MgCdHg2Se4 [P-1], -2.4% biaxial strain in the (010) plane
functional: DFT (r2SCAN)
V/N: 26 A^3/atom

tetragonal SnInCu [P4mm], under 4 GPa
functional: SCAN
V/N: 20 A^3/atom